Calculated properties

crystal, space group, case, theory, "Eg (DMFT, paramagnetic) [eV]", largest screened local moment along one axis from paramagnetic DMFT [μB], maximum root-mean-square z component of the instantaneous local moment in DMFT [μB]
SrLaMnO4, No. 107, "double counting: following, kelvin: 600", "PBEsol+DMFT at 600 K, paramagnetic", 0.5, 3.9, 3.94